Computed values

At the AMSET (on r2SCAN's bands) level, Rb₂GeS₃ (C2/m, no. 12) shows an electron mobility (μe) of the cell's absorber of 3.7 cm²/(V s) and a μh in the photovoltaic cell of 0.9 cm²/(V s).

According to AMSET (on r2SCAN's bands), Sm₂O₂Se (P3̄m1, no. 164) has an electron mobility (μe) of the cell's absorber of 38.9 cm²/(V s) and a μh in the photovoltaic cell of 29.5 cm²/(V s).

At the AMSET (on r2SCAN's bands) level, CdBi₂O₅ (Pbca, no. 61) (light: 638, lifetime: 1, gap: G0W0, bands: semilocal) shows an electron mobility (μe) of the cell's absorber of 53.4 cm²/(V s) and a μh in the photovoltaic cell of 2.1 cm²/(V s).

According to AMSET (on r2SCAN's bands), hexagonal GaErO₃ has an electron mobility (μe) of the cell's absorber of 149.4 cm²/(V s) and a μh in the photovoltaic cell of 7.0 cm²/(V s).

At the AMSET (on r2SCAN's bands) level, BeCdSn2P4 (I-4) (light: 520, lifetime: 1, gap: G0W0, bands: semilocal) shows an electron mobility (μe) of the cell's absorber of 618.4 cm²/(V s) and a μh in the photovoltaic cell of 296.2 cm²/(V s).

At the AMSET (on r2SCAN's bands) level, CdSb₂O₅ (Pbca, no. 61) shows an electron mobility (μe) of the cell's absorber of 51.4 cm²/(V s) and a μh in the photovoltaic cell of 2.7 cm²/(V s).

According to AMSET (on r2SCAN's bands), InSb₃Se₆ (P2₁/m, no. 11) has an electron mobility (μe) of the cell's absorber of 101.9 cm²/(V s) and a μh in the photovoltaic cell of 38.5 cm²/(V s).

According to AMSET (on r2SCAN's bands), TeSe (P1, no. 1) has an electron mobility (μe) of the cell's absorber of 588.3 cm²/(V s) and a μh in the photovoltaic cell of 195.2 cm²/(V s).

At the AMSET (on r2SCAN's bands) level, IrSbTe (P2₁3, no. 198) shows an electron mobility (μe) of the cell's absorber of 87.7 cm²/(V s) and a μh in the photovoltaic cell of 287.4 cm²/(V s).

According to AMSET (on r2SCAN's bands), Na2PdS2 (Cmc21) (light: 405, lifetime: 1, gap: G0W0, bands: semilocal) has an electron mobility (μe) of the cell's absorber of 16.9 cm²/(V s) and a μh in the photovoltaic cell of 4.4 cm²/(V s).

At the AMSET (on r2SCAN's bands) level, B₆As (R3̄m, no. 166) shows an electron mobility (μe) of the cell's absorber of 970.3 cm²/(V s) and a μh in the photovoltaic cell of 386.3 cm²/(V s).

At the AMSET (on r2SCAN's bands) level, GaEr₃S₆ (Cmc2₁, no. 36) shows an electron mobility (μe) of the cell's absorber of 18.6 cm²/(V s) and a μh in the photovoltaic cell of 30.9 cm²/(V s).

According to AMSET (on r2SCAN's bands), ordered CdTe₀.₂Se₀.₈ (I4̄, no. 82) (light: lamp, lifetime: 1, gap: HSE06, bands: semilocal) has an electron mobility (μe) of the cell's absorber of 555.5 cm²/(V s) and a μh in the photovoltaic cell of 25.8 cm²/(V s).

At the AMSET (on r2SCAN's bands) level, BaTe₃ (P4̄2₁m, no. 113) shows an electron mobility (μe) of the cell's absorber of 22.4 cm²/(V s) and a μh in the photovoltaic cell of 7.7 cm²/(V s).

At the AMSET (on r2SCAN's bands) level, ordered Mg₀.₅Cd₀.₅Se (Pmn2₁, no. 31) (light: 450, lifetime: 1, gap: G0W0, bands: semilocal) shows an electron mobility (μe) of the cell's absorber of 202.3 cm²/(V s) and a μh in the photovoltaic cell of 17.7 cm²/(V s).

At the AMSET (on r2SCAN's bands) level, InAsSe (Pnma, no. 62) shows an electron mobility (μe) of the cell's absorber of 274.5 cm²/(V s) and a μh in the photovoltaic cell of 61.7 cm²/(V s).

At the AMSET (on r2SCAN's bands) level, ZnSiAsP (Cc, no. 9) (light: 520, lifetime: 1, gap: HSE06, bands: semilocal) shows an electron mobility (μe) of the cell's absorber of 527.8 cm²/(V s) and a μh in the photovoltaic cell of 602.2 cm²/(V s).

According to AMSET (on r2SCAN's bands), SbSe₂ (C2/m, no. 12) has an electron mobility (μe) of the cell's absorber of 63.8 cm²/(V s) and a μh in the photovoltaic cell of 86.0 cm²/(V s).

According to AMSET (on r2SCAN's bands), half-Heusler SnPtTi (light: 638, lifetime: 1, gap: G0W0, bands: semilocal) has an electron mobility (μe) of the cell's absorber of 97.0 cm²/(V s) and a μh in the photovoltaic cell of 49.3 cm²/(V s).

At the AMSET (on r2SCAN's bands) level, chalcopyrite CdSiAs₂ (I4̄2d, no. 122) (light: lamp, lifetime: 1, gap: G0W0, bands: semilocal) shows an electron mobility (μe) of the cell's absorber of 2395.4 cm²/(V s) and a μh in the photovoltaic cell of 368.2 cm²/(V s).

According to AMSET (on r2SCAN's bands), defect chalcopyrite Ga₂CdS₄ has an electron mobility (μe) of the cell's absorber of 142.5 cm²/(V s) and a μh in the photovoltaic cell of 9.5 cm²/(V s).

At the AMSET (on r2SCAN's bands) level, SbAsSe3 (P21/c) (light: 638, lifetime: 1, gap: HSE06, bands: semilocal) shows an electron mobility (μe) of the cell's absorber of 16.7 cm²/(V s) and a μh in the photovoltaic cell of 45.7 cm²/(V s).

According to AMSET (on r2SCAN's bands), ordered Sb₂Se₀.₇₅S₂.₂₅ (P1̄, no. 2) has an electron mobility (μe) of the cell's absorber of 37.3 cm²/(V s) and a μh in the photovoltaic cell of 8.4 cm²/(V s).

According to AMSET (on r2SCAN+U's bands), Hg₂MgSe₃ (Cmc2₁, no. 36) (light: lamp, lifetime: 1, gap: HSE06, bands: semilocal) has an electron mobility (μe) of the cell's absorber of 382.0 cm²/(V s) and a μh in the photovoltaic cell of 10.1 cm²/(V s).